Calculated properties

Crystal, System, Functional, Result
H-terminated Si(100)-(2×1) with one H per dimer atom, "reaction Si-H* + SiH2Me2 → Si-SiHMe2* + H2 (ligand exchange on a hydrogen-ended surface), A_cell = 1.18 nm²", r²SCAN+rVV10, "H–H separation in the transition state (bond formed in the reaction) 0.80 Å; Si–Si separation in the transition state (bond formed in the reaction) 3.77 Å; transition-state Si-H bond length, shorter of the two bonds broken 2.10 Å; interatomic Si-H distance at the TS for the longer of two bonds that break 2.36 Å; imaginary wavenumber of the transition state (lower limit) 343 cm⁻¹"
H-passivated InN(000-1), "reaction SiH4(g) + H* → SiH3* + H2(g) (exchange with a surface group; the molecule's H atom bonds to the surface group's H atom, and the rest of the molecule stays on the surface) at a surface N atom, 75% H coverage of the top-layer atoms, lateral cell area 1.30 nm²", r²SCAN+rVV10, "d(H–H) at the TS (bond formed) 1.00 Å; R(Si-H) in the transition-state geometry, bond broken 2.15 Å; R(N-H) in the transition-state geometry, bond broken 1.33 Å; lower bound on ν‡ (imaginary mode, absolute value) 1076 cm⁻¹"